Simulation summary

Mo2C (Pbcn), vacancy-mediated ruthenium diffusion, replacing molybdenum, paired with a molybdenum vacancy, with a < c < b / PBEsol on r2SCAN geometries (remark: not checked against measurements) / binding energy of the solute–vacancy pair (positive values mean binding): 0.37 eV
anatase modification of TiO2, (001) epi layer, fully strained to LaNiO3, sp. gr. I41/amd / LDA (remark: not checked against measurements) / energy of the strained cell relative to the stress-free cell: 1.2 meV per formula unit / average in-plane normal stress (positive in tension): 1.3 GPa / ε_biaxial (positive in tension): 0.44 %
atomic H adsorbed on Ni/Si-terminated NiSi(111) precovered with 13.0 Si per nm², 1.16 nm² cell / rev-vdW-DF2 / shortest adsorbate-to-substrate H–Si bond distance: 1.51 angstrom
amorphous phase of In-Ga-Zn-O with 3:1:1 cation stoichiometry, Ga atom (bonded to 5 O; to 4 O without the defect; 3.65 Å from the defect) at an O vacancy (charge +2; the missing O was bonded to 1 In and 2 Ga; nearest metals Ga at 2.0 Å, In at 2.1 Å, Ga at 2.3 Å, Zn at 2.7 Å and In at 3.4 Å) / LAK on r2SCAN geometries (remark: such values missed their lab check; a learned potential made the glass) / ⁷¹Ga NMR quadrupolar coupling parameter C_Q: 16.8 MHz